DFT results

We ran r²SCAN+rVV10 on a top Ni atom (originally bonded to 5 Cl) carrying 2 CNCH3 on (10-14) NiCl2 (1.44 nm² cell) and found that its Bader charge of the Ni atom is 1.12 e, its total Bader charge of the ligands is 0.22 e, its outward displacement of the Ni atom is 0.30 Å, its length of the Ni atom's shortest bond to the surface is 2.37 Å and its number of the Ni atom's remaining bonds to the surface is 4.